According to DFT-r2SCAN, aluminum impurity atoms dissolved in hexagonal NbN (P6̄m2) (rich limits from the elemental reference phases or the onset of spontaneous vacancy formation, neglecting secondary compound phases) (remark: this method missed its lab check) has an equilibrium E_a for Nb-vacancy-assisted diffusion from the ground-state site, Nb-rich of 5.69 eV and an activation energy for Nb-vacancy-mediated diffusion at equilibrium under N-rich conditions, referenced to the most stable site of 3.03 eV.